{"formula": "Mg₂O₄Ta", "sg": "No. 3", "case": "non-spin-polarized", "xc": "DFT-r2SCAN", "density [g/cm3]": 6.19, "cohesion energy [eV/atom]": 6.15}
{"formula": "CoLu", "sg": "No. 221", "xc": "DFT-r2SCAN", "volume per atom [Å³ per atom]": 17.7}
{"formula": "Ta4CuC3", "sg": "P63/mmc", "xc": "DFT-r2SCAN", "total magnetic moment per atom [μB/atom]": 0.00}
{"formula": "SiU₃", "sg": "No. 139", "xc": "DFT-r2SCAN", "density [g/cm3]": 16.19, "energy relative to the most stable decomposition products [meV per atom]": 3, "cohesion energy [eV/atom]": 5.52, "Fermi-level density of states [per eV per atom]": 1.52, "expt.": "SiU3 (ε, body-centred tetragonal, I4/mcm): density = 15.58 g/cm³ (theoretical density)"}
{"formula": "GaLaO₆W", "sg": "No. 14", "xc": "DFT-r2SCAN", "volume per atom [Å³ per atom]": 14.1}
{"formula": "CaMnN₃Ti", "sg": "No. 63", "xc": "DFT-r2SCAN", "density [g/cm3]": 4.12, "energy relative to the most stable decomposition products [meV per atom]": 38, "cohesion energy [eV/atom]": 5.31}
{"formula": "Al₂MgO₄", "sg": "No. 122", "xc": "DD-r2SCANH", "calculated E_g [eV]": 8.06}
{"formula": "FePdSb2", "sg": "P-3m1", "xc": "r2SCAN+rVV10", "rigidity modulus [GPa]": 37, "Young's modulus [GPa]": 99}
{"formula": "Pd7Pt6Cu19", "sg": "P4/mmm", "xc": "DFT-r2SCAN", "density [g/cm3]": 12.43, "energy relative to the most stable decomposition products [meV per atom]": 11, "cohesion energy [eV/atom]": 4.41, "Fermi-level density of states [per eV per atom]": 0.40}
{"formula": "CoMoPt₂", "sg": "No. 194", "xc": "DFT-r2SCAN", "E_form [eV/atom]": -0.01}
{"formula": "Ba₂S₅W", "sg": "No. 12", "xc": "DFT-r2SCAN", "E_form [eV/atom]": -1.43}
{"formula": "C₂Ga₂N₄O", "sg": "No. 136", "xc": "r2SCAN+rVV10", "density [g/cm3]": 3.12, "energy relative to the most stable decomposition products [meV per atom]": 368, "cohesion energy [eV/atom]": 5.09}
{"formula": "BGa", "sg": "No. 69", "xc": "DFT-r2SCAN", "volume per atom [Å³ per atom]": 11.9}
{"formula": "FeLaO₅Sn", "sg": "No. 33", "xc": "r2SCAN+U+rVV10", "largest atom-resolved magnetic moment [μB]": 3.97, "magnetisation μ_0M [T]": 0.00, "energy gain of the FM state over the most stable alternative spin configuration [meV per magnetic atom]": -86}
{"formula": "BeNOSc", "sg": "No. 29", "xc": "r2SCANh", "E_form [eV/atom]": -2.50}
{"formula": "FeGaNiO₅Zn", "sg": "No. 2", "xc": "r2SCAN+U", "density [g/cm3]": 5.94, "energy relative to the most stable decomposition products [meV per atom]": 102}
{"formula": "ordered AlTe₀.₅S₂.₅", "sg": "No. 166", "xc": "r2SCAN+rVV10", "E_form [eV/atom]": -0.67}
{"formula": "AlTi4Mo16S32", "sg": "P-43m", "xc": "DFT-r2SCAN", "volume per atom [Å³ per atom]": 18.4}
{"formula": "MgSe₃V₂", "sg": "No. 194", "xc": "r2SCAN+rVV10", "rigidity modulus [GPa]": 49, "Young's modulus [GPa]": 123}
{"formula": "Hf₃N₆W", "sg": "No. 163", "xc": "DFT-r2SCAN", "E_form [eV/atom]": -1.32}
{"formula": "Co₈Fe₇Hf", "sg": "No. 221", "xc": "DFT-r2SCAN", "E_form [eV/atom]": -0.20}
{"formula": "CrFSe₃Zr", "sg": "No. 156", "xc": "r2SCAN+rVV10", "remark": "the magnetic order is undecided", "total magnetic moment per atom [μB/atom]": 0.50}
{"formula": "F₂SeZr", "sg": "No. 119", "xc": "r2SCAN+rVV10", "E_form [eV/atom]": -2.97}
{"formula": "alpha-FeLiO₄P", "xc": "r2SCAN+U", "rigidity modulus [GPa]": 51, "Young's modulus [GPa]": 131}
{"formula": "SmMnAlGe", "sg": "Cmcm", "xc": "DFT-r2SCAN", "remark": "4f moments left out", "largest atom-resolved magnetic moment [μB]": 3.73, "magnetisation μ_0M [T]": 0.00, "magnitude of the spin polarisation of the Fermi-level density of states [%]": 0.00, "energy gain of the FM state over the most stable alternative spin configuration [meV per magnetic atom]": -84}
{"formula": "Ti2W3C3", "sg": "C2/m", "xc": "DFT-r2SCAN", "volume per atom [Å³ per atom]": 11.7}
{"formula": "Cu₂HfRuS₅", "sg": "No. 62", "xc": "r2SCAN+rVV10", "density [g/cm3]": 5.95, "energy relative to the most stable decomposition products [meV per atom]": 127, "cohesion energy [eV/atom]": 4.92}
{"formula": "Rh3Sn", "sg": "Pm-3m", "xc": "DFT-r2SCAN", "E_form [eV/atom]": -0.24}
{"formula": "MgAl2TeSe3", "sg": "P1", "xc": "DFT-HSE06", "calculated min. direct gap [eV]": 3.25}
{"formula": "MnS₂Se₆Ti₃", "sg": "No. 12", "xc": "r2SCAN+rVV10", "largest atom-resolved magnetic moment [μB]": 3.09, "magnetisation μ_0M [T]": 0.00, "magnitude of the spin polarisation of the Fermi-level density of states [%]": 0.00, "energy gain of the FM state over the most stable alternative spin configuration [meV per magnetic atom]": -6}
{"formula": "NbO₄Si", "sg": "No. 1", "case": "non-spin-polarized", "xc": "DFT-r2SCAN", "E_form [eV/atom]": -2.87}
{"formula": "CuFeSe₂", "sg": "No. 122", "xc": "DFT-r2SCAN", "largest atom-resolved magnetic moment [μB]": 3.43, "magnetisation μ_0M [T]": 0.00, "energy gain of the FM state over the most stable alternative spin configuration [meV per magnetic atom]": -344}